DFT results

(1 0 0)-oriented Sr2CdAs2 surface in Cmc2_1, No. 36, thickness t = 8.8 Å
functional: PBEsol+D3(BJ)
ionization energy: 3.75 eV

BaCuPS4 in I-4, (100) surface, 16.9 Å film
functional: AM05
ionization energy: 4.77 eV